RPBE//rev-vdW-DF2 run on CH3 adsorbed on Ru(10-15) with an O precoverage of 8.9 nm⁻², 1.35 nm² cell (remark: the same calculation in rev-vdW-DF2 missed its lab check on clean surfaces; the layer rearranges into a higher form than its reference, and a lower one may exist; the search may have missed a lower arrangement of the layer) finished: adsorbate binding energy (negative = attractive) = -1.36 eV, E_ads − E_ads(clean surface), positive if weaker = 0.76 eV
r²SCAN+rVV10//rev-vdW-DF2 run on Pt(CH2CHCH2)2 on the Si-terminated PtSi(011) surface (axes b < a < c) with a precoverage of 15.8 Si per nm², 1.58 nm² cell (remark: the same calculation in rev-vdW-DF2 missed its lab check on clean surfaces; the surface itself rearranges; the search may have missed a lower arrangement of the layer) finished: adsorbate binding energy (negative = attractive) = -3.28 eV
optB88-vdW//rev-vdW-DF2 run on atomic Cl adsorbed on Si-terminated IrSi(011) (axes b < a < c) precovered with 5.1 OH per nm², 1.57 nm² cell (remark: the same calculation in rev-vdW-DF2 missed its lab check on clean surfaces) finished: adsorbate binding energy (negative = attractive) = -2.82 eV, E_ads − E_ads(clean surface), positive if weaker = 0.78 eV
RPBE//rev-vdW-DF2 run on H2 adsorbed on Mo(321) with an Br precoverage of 7.2 nm⁻², 1.11 nm² cell (remark: the same calculation in rev-vdW-DF2 missed its lab check on clean surfaces) finished: adsorbate binding energy (negative = attractive) = 0.06 eV
rev-vdW-DF2 run on SiH3Cl adsorbed on Si-terminated tetragonal MoSi2(112) precovered with 1.8 C6H6 per nm², 1.65 nm² cell (remark: this method missed its lab check on clean surfaces) finished: adsorbate binding energy (negative = attractive) = -0.43 eV
RPBE//rev-vdW-DF2 run on iodine adatom on the Rh(111) surface precovered with 1.3 hfac per nm², 1.57 nm² cell, hfac: hexafluoroacetylacetonate (remark: the same calculation in rev-vdW-DF2 missed its lab check on clean surfaces) finished: adsorbate binding energy (negative = attractive) = -2.64 eV
HSE06-D3//r²SCAN+rVV10 run on CH4 on the As-dimer-terminated GaAs(100)-(2×2) surface with one H on each dimer, coverage 0.78 per nm², intact (remark: not checked against measurements) finished: electronic adsorption energy ΔE_ads, exothermic negative = -0.21 eV
rev-vdW-DF2 run on Al(C2H5)3 adsorbed on Al/Ni-terminated NiAl(110) precovered with 1.2 acac per nm², 1.64 nm² cell, acac: acetylacetonate (remark: this method missed its lab check on clean surfaces) finished: adsorbate binding energy (negative = attractive) = -1.25 eV
r²SCAN+rVV10 run on RuCp2 adsorbed on Si(111), with one F on each top Si atom, coverage 0.87 per nm², intact (remark: not checked against measurements; the gap nearly closes, so it's sensitive to the cell and method; an idealized termination) finished: electronic adsorption energy ΔE_ads, exothermic negative = -0.38 eV
r²SCAN+rVV10//rev-vdW-DF2 run on Ir(CH2CHCH2)3 adsorbed on Ir(211) precovered with 7.7 O per nm², 1.82 nm² cell (remark: the same calculation in rev-vdW-DF2 missed its lab check on clean surfaces) finished: adsorbate binding energy (negative = attractive) = -2.63 eV
RPBE-D3//r²SCAN+rVV10 run on InMe3 adsorbed on bare amorphous HfO2, coverage 0.84 per nm², intact (remark: not checked against measurements; one small patch, and a learned potential made the glass; at best metastable, as a reacted form is lower in r2SCAN+rVV10) finished: electronic adsorption energy ΔE_ads, exothermic negative = -1.15 eV
optB88-vdW//rev-vdW-DF2 run on Si2Cl6 adsorbed on the C6H6-precovered, Si-terminated C54-TiSi2(111) surface (1.7 C6H6/nm²), 1.82 nm² cell (remark: the same calculation in rev-vdW-DF2 missed its lab check on clean surfaces) finished: adsorbate binding energy (negative = attractive) = -0.99 eV
ωB97M-V//r²SCAN+rVV10 run on SiMe3Cl adsorbed on bare Ge(111), with adatoms and rest atoms (2×2), coverage 0.60 per nm², intact (remark: the same calculation in r2SCAN+rVV10 missed its lab check) finished: electronic adsorption energy ΔE_ads, exothermic negative = -0.55 eV
RPBE-D3//r²SCAN+rVV10 run on B2H6 adsorbed on bare Cu2O(111), coverage 0.81 per nm², intact (remark: not checked against measurements; at best metastable, as a reacted form is lower in r2SCAN+rVV10) finished: electronic adsorption energy ΔE_ads, exothermic negative = -0.85 eV
RPBE//rev-vdW-DF2 run on F* on Al-terminated Ni2Al3(10-11) (* = surface-bound atom) (remark: the same calculation in rev-vdW-DF2 missed its lab check) finished: adsorbate binding energy (negative = attractive) = -5.56 eV, E_form using HF gas and H2 gas as references = -1.87 eV
RPBE//rev-vdW-DF2 run on atomic I adsorbed on Al-terminated D023-ZrAl3(110) (remark: the same calculation in rev-vdW-DF2 missed its lab check) finished: adsorbate binding energy (negative = attractive) = -2.69 eV, E_form using HI gas and H2 gas as references = -1.65 eV
r²SCAN+rVV10//rev-vdW-DF2 run on IrF6 adsorbed on (110)-oriented, Al/Ir-terminated IrAl after prior adsorption of 2.9 CH3CH(CH2)CH3 per nm², 1.02 nm² cell (remark: the same calculation in rev-vdW-DF2 missed its lab check on clean surfaces) finished: adsorbate binding energy (negative = attractive) = -5.79 eV
HSE06-D3//r²SCAN+rVV10 run on pyridine adsorbed on hydroxylated monoclinic ZrO2(001), with 7.5 bridging OH per nm², coverage 0.93 per nm², intact (remark: not checked against measurements) finished: electronic adsorption energy ΔE_ads, exothermic negative = -1.09 eV
optB88-vdW//rev-vdW-DF2 run on SiCl4 adsorbed on the Ni/Si-terminated (111) surface of NiSi at an acetylacetonate precoverage of 1.9 nm⁻², 1.54 nm² cell, acac: acetylacetonate (remark: the same calculation in rev-vdW-DF2 missed its lab check on clean surfaces) finished: adsorbate binding energy (negative = attractive) = -0.69 eV
rev-vdW-DF2//r²SCAN+rVV10 run on Pt(MeCp)Me3 adsorbed on bare wurtzite ZnO(10-10), coverage 0.75 per nm², intact (remark: not checked against measurements; partly dissociated, with a bond stretched by over 18%) finished: electronic adsorption energy ΔE_ads, exothermic negative = -1.04 eV
optB88-vdW//rev-vdW-DF2 run on CH3 adsorbed on Al-terminated Al3Ta(110) precovered with 5.7 I per nm², 1.4 nm² cell (remark: the same calculation in rev-vdW-DF2 missed its lab check on clean surfaces; the layer rearranges into a higher form than its reference, and a lower one may exist) finished: adsorbate binding energy (negative = attractive) = -1.65 eV, E_ads − E_ads(clean surface), positive if weaker = 0.49 eV
RPBE//rev-vdW-DF2 run on AlI3 adsorbed on Al-terminated Al3Ti(110) precovered with 6.4 I per nm², 1.4 nm² cell (remark: the same calculation in rev-vdW-DF2 missed its lab check on clean surfaces; the layer rearranges into a higher form than its reference, and a lower one may exist; an adsorbed state may be short-lived; it may split as it lands; the layer has a lower arrangement that the search missed) finished: adsorbate binding energy (negative = attractive) = 2.97 eV, E_ads − E_ads(clean surface), positive if weaker = 4.33 eV
r²SCAN+rVV10//rev-vdW-DF2 run on MoOCl4 adsorbed on Si-terminated Mo3Si(110) precovered with 14.8 H per nm², 1.35 nm² cell (remark: the same calculation in rev-vdW-DF2 missed its lab check on clean surfaces; the layer rearranges into a higher form than its reference, and a lower one may exist; it may split as it lands) finished: adsorbate binding energy (negative = attractive) = -3.56 eV, E_ads − E_ads(clean surface), positive if weaker = 0.12 eV
HSE06-D3//r²SCAN+rVV10 run on CH4 adsorbed on bare anatase TiO2(001), coverage 0.78 per nm², intact (remark: the real surface's reconstruction is left out; the surface is metastable, as it has a lower form) finished: electronic adsorption energy ΔE_ads, exothermic negative = -0.23 eV
r²SCAN+rVV10 run on W(CO)6 on clean InP(110), coverage 0.68 per nm², intact (remark: this method missed its lab check) finished: electronic adsorption energy ΔE_ads, exothermic negative = -0.66 eV
r²SCAN+rVV10 run on atomic N on the bare surface of amorphous Al2O3, coverage 0.90 per nm² (remark: not checked against measurements; one small patch, and a learned potential made the glass) finished: electronic adsorption energy ΔE_ads, exothermic negative = -1.22 eV, adsorption energy per half N2 molecule consumed, free N2 as reference = 3.58 eV
HSE06-D3//r²SCAN+rVV10 run on Zr(NEtMe)4 adsorbed on GaN(0001), with OH on three in four of the top Ga atoms and H2O on the rest, coverage 0.95 per nm², intact (remark: not checked against measurements; the slab has an unscreened polarization field; the surface is metastable, as it has a lower form; at best metastable, as a reacted form is lower in r2SCAN+rVV10) finished: electronic adsorption energy ΔE_ads, exothermic negative = -1.01 eV
r²SCAN+rVV10 run on CoCp(CO)2 adsorbed on bare hexagonal La2O3(0001), coverage 0.83 per nm², intact (remark: not checked against measurements) finished: electronic adsorption energy ΔE_ads, exothermic negative = -1.15 eV
r²SCAN+rVV10 run on HCOOH precursor or reactant on an unpassivated β-Si3N4(0001) surface, coverage 0.67 per nm², intact (remark: not checked against measurements; the surface is metastable, as it has a lower form; at best metastable, as a reacted form is lower in r2SCAN+rVV10) finished: electronic adsorption energy ΔE_ads, exothermic negative = -2.83 eV
rev-vdW-DF2 run on AlH3(N(CH3)3) adsorbed on Al-terminated θ-CuAl2(001) precovered with 0.5 iPr-amd per nm², 1.83 nm² cell, iPr-amd: N,N'-diisopropylacetamidinate (remark: this method missed its lab check on clean surfaces) finished: adsorbate binding energy (negative = attractive) = -1.65 eV
rev-vdW-DF2 run on CH4 adsorbed on the CH3-precovered Si-terminated CoSi2(111) surface (5.4 CH3/nm²), 1.12 nm² cell (remark: this method missed its lab check on clean surfaces; the surface itself rearranges) finished: adsorbate binding energy (negative = attractive) = -0.16 eV, E_ads − E_ads(clean surface), positive if weaker = -0.04 eV
ωB97M-V//r²SCAN+rVV10 run on CHF3 adsorbed on fluorinated bixbyite In2O3(111) with 3.4 bridging F per nm², coverage 0.56 per nm², intact (remark: not checked against measurements) finished: electronic adsorption energy ΔE_ads, exothermic negative = -0.57 eV